DFT results

At the r²SCAN level, WRu3 [I4/mmm, #139] shows a free-carrier plasma frequency of 6.52 eV, a root-mean-square Fermi velocity of 5.51 ×10⁵ m/s, a product of electrical resistivity ρ and carrier mean free path λ of 6.83 ×10⁻¹⁶ Ω m², an ωp,min of 6.18 eV, a maximum plasma frequency of 6.69 eV and a ρλ product along the best axis of 6.52 ×10⁻¹⁶ Ω m². At the r2SCAN+rVV10 level, CH4N4O2 [Fdd2] shows a minimum H–N interatomic distance of 1.01 Å, a minimum O–N interatomic distance of 1.24 Å, a minimum C–N interatomic distance of 1.33 Å and a first-neighbor distance r(N–N) of 1.33 Å. According to r²SCAN, SrBeF4 [P2_1/c, #14] has a magnitude of the Be quadrupole coupling constant of 0.122 MHz and a highest Be NQR frequency of 0.062 MHz. At the r2SCAN+rVV10 level, Ca2P [Fm-3m, #225] (remark: metallic, and in good metals electrons carry most of the heat) shows a Pugh's ratio B/G of 1.60, a longitudinal speed of sound of 6.21 km/s, a transverse acoustic velocity of 3.63 km/s, an average sound velocity of 4.03 km/s, a ΘD of 404 K and a minimum lattice thermal conductivity of 0.85 W/(m·K). According to r²SCAN, Mg5PtAu4 [P4/mmm, #123] has a cell volume per atom of 17.1 Å3/atom. According to HSE06, C8H15N3S [P-1, #2] has a calculated Eg (direct) of 4.24 eV and a calculated energy gap including spin-orbit interaction of 4.16 eV. At the r2SCAN+U+rVV10 level, CsRb2MoCl6 [Pmmn, #59] shows a convex hull distance ΔE_hull of 41 meV/atom and a density ρ of 2.83 g/cm^3. At the r2SCAN+U level, Ge2V2O7 [C2/c, #15] shows an average partial charge on germanium by Bader partitioning of 2.52 e, an average partial charge on vanadium by Bader partitioning of 1.97 e and an average partial charge on oxygen by Bader partitioning of -1.28 e.